Relaxed structures from a DFT study of the reaction NiCp2* → Ni(Cp)* + (Cp)* on Ni/Si-terminated NiSi(111) precovered with 5.2 Cl per nm²

They can include metastable forms and reference structures, such as a clean host or a free molecule. Learned potentials proposed many of the starting structures, and made any amorphous part.

A slab (Cl8Ni56Si64), relaxed in rev-vdW-DF2 with the first 68 atoms held:
128
Lattice="12.7812 0 0 -2.3901 12.0786 0 0 0 27.5" pbc="T T F"
Si 12.391 1.375 6
Si 5.402 4.395 6
Si 11.195 7.415 6
Si 4.207 10.434 6
Ni 7.761 0.351 6.214
Ni 0.773 3.371 6.214
Ni 6.566 6.391 6.214
Ni -0.422 9.41 6.214
Si 2.795 2.331 6.349
Si 8.588 5.351 6.349
Si 1.6 8.37 6.349
Si 7.393 11.39 6.349
Si 8.068 2.721 6.425
Si 1.08 5.741 6.425
Si 6.873 8.76 6.425
Si -0.115 11.78 6.425
Ni 10.09 1.681 6.56
Ni 3.102 4.701 6.56
Ni 8.895 7.721 6.56
Ni 1.907 10.74 6.56
Si 5.46 0.657 6.774
Si 11.253 3.677 6.774
Si 4.265 6.697 6.774
Si 10.058 9.716 6.774
Ni 4.741 2.824 7.511
Ni 10.534 5.844 7.511
Ni 3.546 8.863 7.511
Ni 9.339 11.883 7.511
Ni 1.213 1.257 7.78
Ni 7.007 4.277 7.78
Ni 0.018 7.296 7.78
Ni 5.811 10.316 7.78
Si 7.483 0.404 8.517
Si 0.494 3.424 8.517
Si 6.288 6.443 8.517
Si -0.701 9.463 8.517
Ni 8.646 2.4 8.731
Ni 1.658 5.42 8.731
Ni 7.451 8.439 8.731
Ni 0.463 11.459 8.731
Si 10.668 1.36 8.866
Si 3.16 1.75 8.942
Si 3.68 4.379 8.866
Si 8.953 4.77 8.942
Si 9.473 7.399 8.866
Si 1.965 7.789 8.942
Si 2.485 10.419 8.866
Si 7.758 10.809 8.942
Ni 5.182 0.71 9.077
Ni 10.975 3.73 9.077
Ni 3.987 6.749 9.077
Ni 9.78 9.769 9.077
Si 6.345 2.706 9.291
Si -0.643 5.725 9.291
Si 5.15 8.745 9.291
Si -1.838 11.765 9.291
Ni -0.167 1.853 10.028
Ni 5.627 4.873 10.028
Ni -1.362 7.892 10.028
Ni 4.432 10.912 10.028
Ni 9.087 0.286 10.296
Ni 2.099 3.305 10.296
Ni 7.892 6.325 10.296
Ni 0.903 9.345 10.296
Si 8.368 2.453 11.033
Si 1.38 5.472 11.033
Si 7.173 8.492 11.033
Si 0.185 11.512 11.033
Ni 3.746 1.442 11.204
Ni 9.53 4.468 11.242
Ni 2.53 7.482 11.233
Ni 8.334 10.519 11.294
Si 5.756 0.366 11.414
Si 11.034 0.796 11.392
Si 11.555 3.402 11.421
Si 4.037 3.817 11.443
Si 4.555 6.416 11.43
Si 9.838 6.84 11.446
Si 10.356 9.443 11.433
Ni -0.93 5.74 11.535
Ni 4.859 8.758 11.535
Si 2.847 9.841 11.469
Ni 6.056 2.732 11.565
Ni -2.1 11.804 11.578
Si 1.458 1.722 11.76
Si 7.242 4.728 11.757
Si 0.236 7.757 11.767
Si 6.024 10.773 11.772
Ni 7.686 0.903 12.589
Ni 0.641 3.922 12.728
Ni 6.442 6.921 12.724
Ni 9.96 2.328 12.817
Ni 2.966 5.372 12.839
Ni -0.573 9.997 12.781
Ni 1.744 11.41 12.836
Ni 8.756 8.362 12.864
Ni 11.47 0.384 13.57
Si 3.457 1.415 13.56
Ni 4.53 3.464 13.642
Si 9.187 4.345 13.627
Ni 10.354 6.428 13.622
Si 2.208 7.428 13.62
Ni 3.389 9.518 13.66
Si 7.967 10.395 13.664
Si 5.45 8.601 13.841
Ni 1.081 1.647 13.92
Ni 6.856 4.596 13.917
Si -0.362 5.57 13.861
Ni -0.123 7.758 13.934
Si 6.446 2.352 13.962
Ni 5.649 10.797 13.959
Si -1.785 11.449 14.014
Si 3.666 11.914 13.996
Si 11.824 2.682 14.094
Si 4.855 5.728 14.117
Si 10.598 8.733 14.179
Si 9.319 0.629 14.252
Si 2.342 3.633 14.284
Si 8.163 6.562 14.258
Si 1.195 9.663 14.281
Cl 1.243 0.326 15.907
Cl 11.512 3.229 16.103
Cl 4.535 6.417 16.089
Cl 10.366 9.139 16.239
Cl 8.921 0.921 16.279
Cl 2.15 3.955 16.323
Cl 7.925 6.733 16.312
Cl 1.153 9.886 16.348
